- ferroelectric LiNbO3, -1% biaxial strain in the (11-20) plane: DD-r2SCANH calculated minimum direct band gap 5.837 eV; vs observed: unstrained LiNbO3 (R3c): smallest direct gap 3.9 eV (single crystal, 298 K, direct transition)
- Fr2Ga2OP2 [C2/m, No. 12]: r2SCAN meta-GGA cell volume per atom 26.1 Å³ per atom
- NbNi [P4/mmm]: DFT (PBEsol) C13 162.3 GPa, C33 320.8 GPa, C44 115.2 GPa, Poisson's ratio (Hill) 0.380, polycrystalline longitudinal elastic wave velocity vl 5.571 km s⁻¹, transverse elastic wave velocity in the polycrystal 2.451 km s⁻¹
- SnGe3 [P-4m2], -0.5% biaxial strain in the (001) plane: DFT-LDA cell volume per atom 25.4 Å³ per atom
- CoGe2IrLa [I-4m2, No. 119]: N12 average DOS within approximately ±0.2 eV of the Fermi level 0.535 states/eV per atom
- MoNbW4 [P3m1, No. 156]: DFT (PBEsol) (remark: without LO-TO splitting) highest optical phonon frequency at Γ 260 cm-1
- AlMnSn [Pnma, No. 62], -1.6% biaxial strain in the (001) plane: HSE06 hybrid DFT calculated minimum direct band gap 1.939 eV, ΔE vs. the undeformed cell 4.700 meV atom⁻¹, average of the two in-plane principal stresses (tension taken as positive) -3.214 GPa
- CCaNi [P4_2/mmc, No. 131]: vdW-DF-cx average DOS within approximately ±0.4 eV of the Fermi level 0.449 states/eV per atom
- AsCaClMg [R-3m, No. 166]: PET-OMAD-S+D3(BJ) (machine-learned potential) (remark: doubtful: it relaxed to a cell whose proportions differ from the given one's by over 8%) lowest zone-center optical phonon frequency (negative if imaginary) 82.53 cm-1
- TiRh2Al3 [P4/mmm]: MACE-MPA-0 (machine-learned potential) cell volume per atom 14.5 Å³ per atom
- HfTaNb4N6 [P-6m2]: DFT-LDA cell volume per atom 10.6 Å³ per atom
- O3PdTe [P2_1/m, No. 11], +1% biaxial strain in the (001) plane, other dimensions held: GW (G₀W₀@r2SCAN) calculated electronic band gap 1.89 eV
- InSb2ScTe6 [R3m, No. 160]: rVV10 cell volume per atom 33.0 Å³ per atom
- CdMg4Te5 [R3m, No. 160]: PBEsol+D4 hole effective mass (harmonic mean over directions) 0.363 m_e
- AuCu2Mg [I4/mmm, No. 139]: DFT-LDA average DOS within approximately ±0.2 eV of the Fermi level 0.289 states/eV per atom, ⟨vF⟩ 11.00 10⁵ m/s
- Pd2ZnAl [Fm-3m]: DFT (PBEsol) cell volume per atom 13.9 Å³ per atom